PET-OMat-S (machine-learned potential) gives Zn substituting for Li in LiAg (R-3m) (1 in 16) a substitutional energy of -0.03 eV.
MACE-MPA-0+D3(BJ) (machine-learned potential) gives tin incorporated on the aluminum sublattice (SnAl) (6-fold site) in Sc3YAl2N6 (C2) (1 in 6) a substitutional energy of 2.65 eV.
MACE-MPA-0+D3(BJ) (machine-learned potential) gives oxygen incorporated on the nitrogen sublattice (ON) (site 2 of 4) in Ga5AlN4As2 (P3m1) (1 in 12) a substitutional energy of -1.63 eV.
DFT (PBEsol) predicts that silicon incorporated on the arsenic sublattice (SiAs) (4-fold site) in FeNiAs4 (R-3m) (1 in 16) has a substitutional energy of -0.25 eV.
DFT (PBE) gives O substituting for N (site 1 of 2) in β-Si3N4 (P63/m) (1 in 16) (remark: doubtful: it includes the strain energy of another functional's geometry) a substitutional energy of 1.16 eV.
DFT (r2SCAN) gives phosphorus incorporated on the germanium sublattice (PGe) (site 3 of 9) in SnGe3 (P3m1) (1 in 27) (remark: doubtful) a substitutional energy of 0.64 eV.
DFT (PBE) gives fluorine incorporated on the oxygen sublattice (FO) in IrO2 (iridium oxide) (P42/mnm) (1 in 16) a substitutional energy of 0.33 eV.
DFT (PBEsol) predicts that In substituting for Cd in ZnCdGe2P4 (I-4) (1 in 4) has a substitutional energy of 0.60 eV.
r2SCAN+D3(BJ) gives indium incorporated on the tin sublattice (InSn) in SnSi3O8 (Immm) (1 in 4) a substitutional energy of 2.63 eV.
DFT (PBEsol) predicts that arsenic incorporated on the tin sublattice (AsSn) (next to 3 Ge and 1 Si) in Sn2Ge5Si (P3m1) (1 in 8) has a substitutional energy of 0.26 eV.
SevenNet-l3i5 (machine-learned potential) gives indium incorporated on the tin sublattice (InSn) in Ba2TaSnO6 (P4/mmm) (1 in 4) a substitutional energy of -1.16 eV.
r2SCAN+rVV10 gives aluminum incorporated on the silicon sublattice (AlSi) (site 1 of 3) in SnSiGe2 (Pm) (1 in 6) (remark: doubtful: it includes the strain energy of another functional's geometry) a substitutional energy of -0.02 eV.
rev-vdW-DF2 predicts that bromine incorporated on the selenium sublattice (Br_Se) (next to 3 Nb) in VNbSe2S2 (P3m1) (1 in 8) has a substitutional energy of -0.27 eV.
DFT (PBEsol) gives selenium incorporated on the arsenic sublattice (SeAs) in Ga4P2AsSb (R3m) (1 in 4) (remark: doubtful) a substitutional energy of 0.23 eV.
DFT (PBEsol) predicts that carbon incorporated on the arsenic sublattice (CAs) (site 2 of 2) in Nb4As3P (C2) (1 in 12) (remark: doubtful: it includes the strain energy of another functional's geometry) has a substitutional energy of 2.17 eV.
PET-OMat-S (machine-learned potential) predicts that zinc incorporated on the cobalt sublattice (ZnCo) in LaCoCuSi2 (I-4m2) (1 in 5) has a substitutional energy of -0.15 eV.
DFT (PBEsol) gives Al substituting for Zn in MgZn2Te3 (Imm2) (1 in 10) (remark: doubtful) a substitutional energy of 1.08 eV.
PBE+D3(BJ) gives Cd substituting for Ga (next to 1 Ga and 3 Se) in Ga2SeS (P-6m2) (1 in 16) (remark: doubtful) a substitutional energy of 1.31 eV.
DFT (PBE) predicts that bismuth incorporated on the molybdenum sublattice (BiMo) (site 1 of 3) in WMo3Se2Te6 (P3m1) (1 in 9) (remark: doubtful: it includes the strain energy of another functional's geometry) has a substitutional energy of 2.80 eV.
PET-OMat-S (machine-learned potential) gives silver incorporated on the nickel sublattice (AgNi) in CsCl-type NiMn (1 in 16) a substitutional energy of 1.35 eV.
DFT (PBEsol) gives antimony incorporated on the magnesium sublattice (SbMg) in MgCdTe2 (P3m1) (1 in 9) (remark: doubtful) a substitutional energy of 3.24 eV.
DFT (PBEsol) gives antimony incorporated on the carbon sublattice (SbC) in CSi3 (R3m) (1 in 7) (remark: doubtful) a substitutional energy of 0.52 eV.
r2SCAN+D3(BJ) predicts that bismuth incorporated on the tellurium sublattice (BiTe) (site 2 of 2) in Zr2SSe2Te (P3m1) (1 in 8) has a substitutional energy of 1.43 eV.
DFT (PBEsol) gives arsenic incorporated on the silicon sublattice (AsSi) (next to 3 Mo, 5 Si and 2 W) in W2MoSi6 (C2/m) (1 in 18) (remark: doubtful: it includes the strain energy of another functional's geometry) a substitutional energy of 1.21 eV.